First-principles data

At the DFT (r2SCAN) level, ordered Mg0.5Zn0.5Se(11-20) surface (P3m1) (10.4 Å thick layer) shows an EA of 3.4 eV. According to TPSS, an isolated sheet of GeSSe (P3m1) (1 layer thick) (remark: doubtful) has an EA of 5.9 eV. At the LAK level, the (001) surface of LiAlO2 (P41212) (9.4 Å film) shows an EA of 2.3 eV. At the PBE+D3(BJ) level, InCu3O2(0001) surface (R-3m) (9.8 Å thick layer) shows an EA of 4.3 eV. According to DFT (LDA), ordered In0.5Ga0.5P(11-20) surface (P3m1) (6.0 Å thick layer) has an EA of 4.7 eV. According to DFT (r2SCAN), an isolated sheet of TiSn2Se6 (R-3) (2L) (remark: doubtful: the cells may differ in a second way, such as a distortion that only some of them made, so their differences needn't come from the stated change) has an EA of 6.0 eV. According to revTPSS, ordered MgS0.25Se0.75(11-20) surface (P-6m2) (11.1 Å thick layer) has an EA of 2.9 eV. According to HSE06@PBE, a (001)-cut slab of SiO2 (≈7-Å-thick layer) has an EA of 4.0 eV. According to DFT (PBEsol), ordered Hf0.5Zr0.5O2(110) surface (I4_1/a) (7.1 Å thick layer) has an EA of 2.3 eV. At the DFT (r2SCAN) level, a (010)-cut slab of ordered Sc0.5In0.5N (t_film ≈ 8 Å, surface ∥ parent {110}_cubic, outermost Sc → Y) shows an EA of 3.5 eV. At the DFT (r2SCAN) level, a (111)-cut slab of CaF2 (about 13 Å thick, with hydrogen in place of the outermost fluorine) shows an EA of 1.2 eV. According to PBEsol+D3(BJ), Al4P2AsSb(11-20) surface (R3m) (4.1 Å thick layer) has an EA of 3.7 eV. According to r2SCAN+rVV10, an isolated sheet of MoSSe (P-3m1) (2L) has an EA of 4.7 eV. According to PBE+D3(BJ), CuPt-ordered In0.5Ga0.5Sb(11-20) surface (R3m) (8.9 Å thick layer) has an EA of 3.9 eV. According to DFT (LDA), an isolated sheet of 4H-SnS2 (2L) has an EA of 5.6 eV. In the lab, SnS2 (P-3m1) shows an electron affinity of 4.16 eV (single crystal, 300 K, slight surface contamination, possible band bending, XPS and IPES). At the r2SCAN+D3(BJ)-ATM level, chalcopyrite CuAlSe2(110) surface (I-42d) (10.0 Å thick layer) shows an EA of 4.0 eV.